Simulation summary

Formula, Symmetry, Functional, Remark, Energy of formation [eV/atom]
La₄H₁₁F, No. 8, DFT-HSE06, doubtful: it includes the strain energy of another functional's geometry, -0.96
Ni₂Cu₄Al, No. 160, DFT (LDA), doubtful: it includes the strain energy of another functional's geometry, -0.03
Co₂Pt₃Ni₂, No. 107, DFT-PBEsol, -, -0.04
Co₂Ni₂Cu₃, No. 44, DFT-PBEsol, -, 0.11